C on N's site (1.1 Å into the electrode from the electrode's outer plane that the polarization points towards; nearest its centre are C at 0.0 Å, Ti at 2.1 Å and Ti at 2.1 Å) in a stack of TiN(111)/o-Hf0.5Zr0.5O2/TiN(111) capacitor with 5.6 excess O atoms/nm² was studied in PBEsol on r2SCAN geometries (remark: atoms' shifts narrowly missed their lab check; one small model of the interface; the oxide has a head-to-head domain wall), where its mean initial-state Ti 2p core-level shift (CLS) in binding energy due to the defect for 3 atoms at 2.1 Å from its centre (lower in value of 2 inequivalent sets there) equals -0.15 eV, its mean defect-induced chemical shift of the titanium 2p binding energy (initial state, 3 atoms, higher-valued of 2 environments at 2.1 Å from the defect centre) equals -0.10 eV, its initial-state contribution to the defect-induced O 1s binding-energy shift of an atom 2.9 Å from the defect's center equals 0.00 eV, its mean initial-state N 1s core-level shift (CLS) in binding energy due to the defect for 5 atoms at 3.0 Å from its centre (lower in value of 2 inequivalent sets there) equals -0.06 eV, its mean defect-induced chemical shift of the nitrogen 1s binding energy (initial state, 3 atoms, higher-valued of 2 environments at 3.0 Å from the defect centre) equals -0.02 eV and its initial-state contribution to the defect-induced O 1s binding-energy shift of an atom 3.0 Å from the defect's center equals -0.02 eV.